Crystal	Symmetry	Functional	Mass density [g/cm³]	measured
SrTe2F11	Ibam	r2SCAN	3.78	-
monoclinic Li2Nb4O11	C2/m, #12	r²SCAN+rVV10	4.03	-
Tl2Co(SO4)2·6H2O	P21/c	r²SCAN+U	3.78	-
tetragonal CrTiNbO6	P42nm, #102	r²SCAN+U	4.97	-
tetragonal Ag2CuPSe4	I-4, #82	r2SCAN	5.57	-
tetragonal Sr2AgIn3Ga4	P-4m2, #115	r2SCAN	6.27	-
monoclinic Li3(N2H4)(BH4)3	P21, #4	r2SCAN	0.82	-
YPS	P4/nmm	r2SCAN	4.33	-
tetragonal Ba2SrMoO6	I4/m, #87	r2SCAN	5.85	-
tetragonal La2Ni3AuSn4	P-4m2, #115	r2SCAN	8.82	-
hexagonal K4P2O7 (tetrapotassium pyrophosphate)	P63/mmc, #194	r2SCAN	2.43	K4P2O7 (phase not stated): density = 2.33 g/cm³
cubic Ce6Mg23C	Fm-3m, #225	r2SCAN	3.10	-